Calculated properties

rev-vdW-DF2 predicts that an adlayer of acac on Al/Cu-terminated η2-CuAl(001) (axes b < c < a) (1.48 nm² cell, acac: acetylacetonate) has a WF at 2.7 per nm² of 2.65 eV, an average Bader charge per adsorbate at a coverage of 2.7 nm⁻² of -1.12 e, a WF at 3.4 per nm² of 2.55 eV, an average Bader charge per adsorbate at a coverage of 3.4 nm⁻² of -1.15 e, a WF at 4.1 per nm² of 2.49 eV and an average Bader charge per adsorbate at a coverage of 4.1 nm⁻² of -1.16 e.

RPBE//r²SCAN+rVV10 gives initially bare ZrN(100), after adsorbing 4.8 Br per nm² (0.84 nm² cell) a surface work function of 5.34 eV and a ΔWF vs. unmodified surface of 3.21 eV.

rev-vdW-DF2//r²SCAN+rVV10 gives O-covered Nb(110) at a coverage of 26.1 O atoms/nm², starting from the clean surface (surface area of 0.92 nm² per cell) (remark: a rebuilt layer, which a real surface needn't reach; r2SCAN+rVV10 missed its lab check on level shifts) a surface work function of 4.90 eV and a ΔWF vs. unmodified surface of 0.18 eV.

PBEsol on rescaled r²SCAN geometries predicts that a free-standing wire, 1.07 nm across and running along [001], of IrSi [No. 62] (40 atoms/cell, cell formula Ir20Si20) (remark: this method missed its lab check on elements' work functions) has a Φ of 4.85 eV.

r2SCAN meta-GGA predicts that a self-supporting film (orientation (110), thickness 1.3 nm) of Al3Sc [No. 221] (thickness 9 atomic layers, two Al-terminated surfaces, plus an ordered top-side O adlayer, areal density 4.2 at./nm²) (remark: this method missed its lab check on elements' work functions) has an average work function of the top and bottom surfaces of 4.02 eV.

r2SCAN meta-GGA gives a self-supporting film (orientation (110), thickness 0.48 nm) of HfN [No. 225] (3-atomic-layer-thick film) (remark: this method missed its lab check on elements' work functions; magnetic here, unlike the bulk, perhaps spuriously) a Φ of 3.85 eV.

PBEsol on rescaled r²SCAN geometries predicts that a free-standing wire, 0.48 nm across and running along [110], of Mo2N [No. 141] (9 atoms/cell, cell formula Mo6N3) (remark: this method missed its lab check on elements' work functions; partly reconstructed from the ideal cut) has a Φ of 3.88 eV.

rev-vdW-DF2 gives OH adsorbed on Ir(100) (in-plane cell area 1.19 nm²) a WF at 11.8 per nm² of 5.30 eV, an average Bader charge per adsorbate at a coverage of 11.8 nm⁻² of -0.39 e, a WF at 13.4 per nm² of 5.18 eV, an average Bader charge per adsorbate at a coverage of 13.4 nm⁻² of -0.39 e, a WF at 14.3 per nm² of 5.24 eV and an average Bader charge per adsorbate at a coverage of 14.3 nm⁻² of -0.39 e.